At the r²SCAN+SOC level, the (110) surface of Ru3RhAl4 (P4/mmm) (8.4 Å film) (remark: doubtful: it includes the strain energy of another functional's geometry) shows a γ$_{surf}$ of 2.42 J m⁻².